Ga<sub>3</sub>RhSr (100) (space group I4mm), d<sub>slab</sub> = 6.5 Å by HSE -> density of states N(E) averaged over approximately E<sub>F</sub> ± 0.2 eV 0.525 states/eV per atom
GaZn<sub>3</sub>Y<sub>4</sub> (space group R-3m), neutral V<sub>Y</sub> (next to 1 Ga and 7 Zn), 32-atom cell, chemical potentials of the pure elements by r²SCAN -> ΔE<sub>f</sub> 2.4 eV
VO (001) (space group P4/nmm), d<sub>slab</sub> = 8.9 Å by GGA-PBEsol -> WF 3.4 eV
LaSc3Al8 (space group P3m1), Nb substituting for Sc (next to 12 Al, 1 La and 3 Sc), 1 in 9 by r2SCAN+SOC (remark: doubtful: it includes the strain energy of another functional's geometry) -> energy of substitution 0.7 eV
Hf3Zr3CN3 (space group P1) by HLE17 -> density of states N(E) averaged over approximately E<sub>F</sub> ± 0.4 eV 0.587 states/eV per atom
Al<sub>2</sub>CuNi (11-20) (space group R3m), d<sub>slab</sub> = 8.2 Å by HSE -> density of states N(E) averaged over approximately E<sub>F</sub> ± 0.2 eV 0.346 states/eV per atom
MgBa<sub>8</sub> (space group I4/mmm) by PET-MAD-S 1.6 (machine-learned potential) -> c<sub>44</sub> 9.79 GPa, Hill-averaged Poisson ratio 0.247, polycrystalline P-wave velocity 2.214 km/s, polycrystalline shear wave velocity 1.284 km/s, elastic Debye temperature θ<sub>D</sub> 109.8 K
CuTi<sub>6</sub>Te<sub>2</sub> (space group P-62m) by r2SCAN+SOC -> ΔH<sub>f</sub> -0.4 eV/atom